DFT results

Sr2BeO3 (Cmce, no. 64); DFT (r2SCAN); mean electron effective mass: 0.65 electron masses
ytterbium dititanate (Fd-3m, no. 227); DFT (r2SCAN); mean electron effective mass: 18.00 electron masses
C13H14AgClN2O4S2 (P-1, no. 2); r2SCAN+rVV10; mean electron effective mass: 3.50 electron masses
LiTCB (P-43m, no. 215); DFT (r2SCAN); mean electron effective mass: 3.40 electron masses
Cs(NH3)NH2 (Pnma, no. 62); DFT (r2SCAN); mean electron effective mass: 0.42 electron masses
Rb2PuI4Cl2 (P-1, no. 2); r2SCAN+rVV10; mean electron effective mass: 27.00 electron masses
Li3FeCuH6 (R-3m, no. 166); DFT (r2SCAN); mean electron effective mass: 0.77 electron masses
LiAgPdF5 (C2/c); DFT (r2SCAN); mean electron effective mass: 11.00 electron masses
RbKHgF6 (P3m1, no. 156); DFT (r2SCAN); mean electron effective mass: 5.30 electron masses
C15H15Hf (P63/m, no. 176); r2SCAN+rVV10; mean electron effective mass: 4.60 electron masses
Ti5O8 (P1); r2SCAN+U; mean electron effective mass: 16.00 electron masses
TiVF6 (Fm-3m, no. 225); r2SCAN+U; mean electron effective mass: 4.30 electron masses
TaCu3Po4 (P-43m, no. 215); r2SCAN+rVV10; mean electron effective mass: 0.85 electron masses
Ba3FeO4 (R-3c, no. 167); r2SCAN+U; mean electron effective mass: 1.10 electron masses
Cs5GeAs3 (Pnma); r2SCAN+rVV10; mean electron effective mass: 1.60 electron masses
Fr2RbYCl6 (Fm-3m, no. 225); r2SCAN+rVV10; mean electron effective mass: 0.40 electron masses
barium gallate (Ama2, no. 40); DFT (r2SCAN); mean electron effective mass: 0.40 electron masses
RbLiHgTe2 (I-4m2, no. 119); r2SCAN+rVV10; mean electron effective mass: 0.15 electron masses
Tl5BrF4 (C2/m); r2SCAN+rVV10; mean electron effective mass: 0.32 electron masses
MoH2Br8 (C2/m, no. 12); r2SCAN+rVV10; mean electron effective mass: 1.30 electron masses
Co5FeO12 (C2/m, no. 12); r2SCAN+U+rVV10; mean electron effective mass: 2.60 electron masses
AcScIrO6 (P312); DFT (r2SCAN); mean electron effective mass: 7.10 electron masses
BaCu2GeSeS3 (P1); DFT (r2SCAN); mean electron effective mass: 0.46 electron masses
GaAsO3 (Cm); DFT (r2SCAN); mean electron effective mass: 0.38 electron masses
CsNb(PO4)2 (C2/m, no. 12); DFT (r2SCAN); mean electron effective mass: 1.70 electron masses
KFeInF6 (C2/c, no. 15); r2SCAN+U; mean electron effective mass: 0.65 electron masses
LaWO4F (C2/m, no. 12); DFT (r2SCAN); mean electron effective mass: 1.50 electron masses
PaUO4 (I41/amd, no. 141); r2SCAN+U; mean electron effective mass: 2.70 electron masses
KFeTi2O6 (C2/c, no. 15); r2SCAN+U; mean electron effective mass: 4.80 electron masses
K4TlBr5 (I4/m); r2SCAN+rVV10; mean electron effective mass: 0.57 electron masses
silver chromium diselenide (R3m, no. 160); DFT (r2SCAN); mean electron effective mass: 0.32 electron masses
RbKMg2Sb2 (P4mm, no. 99); r2SCAN+rVV10; mean electron effective mass: 0.31 electron masses